With DFT-r2SCAN, we obtain for amorphous Si₀.₇₁Sc₀.₂La₀.₀₉Ox (remark: a learned potential made the glass) a calculated gap with tail states of 4.419 eV.
With r2SCAN+rVV10, we obtain for amorphous Hf₀.₇₇Si₀.₀₉Zr₀.₀₉Ta₀.₀₅Ox (remark: a learned potential made the glass; this method failed its lab check; its conductivities tend to be low) a Allen-Feldman thermal conductivity at 300 K of 0.842 W/(m K) and a thermal diffusivity at 300 K of 0.331 mm²/s.
Calculations on amorphous Si₀.₄₈Ba₀.₂₉Nb₀.₂₃Ox with r2SCAN+rVV10 (remark: a learned potential made the glass) yield a density of 3.917 g/cm³, a Young's modulus of 55.163 GPa, a mean coordination of the cations of 5.395, a mean bond length of 2.197 Å and a formation energy of -3.079 eV/atom.
With r2SCAN+rVV10, we obtain for amorphous Te₀.₅₁Sb₀.₁₈Se₀.₁₇Ge₀.₁₄ (remark: a learned potential made the glass) a harmonic heat capacity (500 K) of 0.223 J/(g K) and a harmonic heat capacity (600 K) of 0.224 J/(g K).
With DFT-HSE06, we obtain for S on Ga's site in amorphous Ga2O3 (mean over sites) (remark: this method missed its lab check; a learned potential made the glass) a vertical level above valence band (charge +2 to +1) of 3.30 eV, a vertical level below conduction band (charge +2 to +1) of 0.45 eV, a vertical level above valence band (charge 0 to +1) of 1.14 eV and a vertical level below conduction band (charge 0 to +1) of 2.61 eV.
Calculations on amorphous Ge20Ag11Se47S22 with r2SCAN+rVV10 (remark: a learned potential made the glass) yield a harmonic heat capacity (500 K) of 0.344 J/(g K) and a harmonic heat capacity (600 K) of 0.347 J/(g K).
With r2SCAN+rVV10, we obtain for amorphous aluminum zirconium oxynitride (Al₀.₅₈Zr₀.₄₂O₀.₇₃₄N₀.₆₅₁) (remark: a learned potential made the glass) a density of 4.34 g/cm³.
Calculations on amorphous Hf₀.₅₆Ta₀.₃₄Ba₀.₁Ox with r2SCAN+rVV10 (remark: a learned potential made the glass) yield a harmonic heat capacity (100 K) of 0.123 J/(g K), a harmonic heat capacity (150 K) of 0.178 J/(g K), a harmonic heat capacity (200 K) of 0.221 J/(g K), a harmonic heat capacity (250 K) of 0.254 J/(g K), a harmonic heat capacity (300 K) of 0.278 J/(g K) and a harmonic heat capacity (400 K) of 0.309 J/(g K).